DFT results

When the copper zinc selenide CuZnSe2 in R3m is calculated with DFT (PBE), the frequency of the lowest Γ-point optical mode (negative values denote imaginary frequencies) is 53.39 cm⁻¹.
We ran PBE0@PBE on Ba2Cl2FH in P-4m2 and found that its calculated bandgap energy is 5.78 eV.